With DD-RSH-CAM, we obtain for a Pb_Mg center in ZnMgSe₂ (P4̄m2, #115) (ordered alloy) a nearest-neighbour Pb–Se distance, charge state +2 of 2.62 Å, a Pb dopant offset from the lattice site at q = +2 of 0.01 Å, a nearest-neighbour Pb–Se distance, charge state +1 of 2.74 Å, a Pb dopant offset from the lattice site at q = +1 of 0.01 Å, a nearest-neighbour Pb–Se distance, charge state 0 of 2.85 Å and a Pb dopant offset from the lattice site at q = 0 of 0.02 Å.